According to HSE06, tetragonal MgHfBi in P4/nmm, #129 has a density of states within about 0.2 eV of the Fermi level of 0.234 states/eV per atom.

At the LDA level, a neutral Te vacancy (site 5 of 9) in Zn10STe9 in P1 (40-atom cell) shows a calculated widest gap near the Fermi level of 0.666 eV and a calculated gap between filled and empty levels of 0.666 eV.

At the rVV10 level, Bi incorporated on the Si sublattice (site 2 of 2) in tetragonal CaSi3 in I4/mmm, #139 (1 in 48) (remark: doubtful: it includes the strain energy of another functional's geometry) shows a substitution energy of 0.79 eV.

According to PBEsol, B incorporated on the Al sublattice in orthorhombic ordered In0.375Ga0.375Al0.25N in C222, #21 (25% B) has a calculated widest gap near the Fermi level of 0.982 eV and a calculated gap between filled and empty levels of 0.982 eV.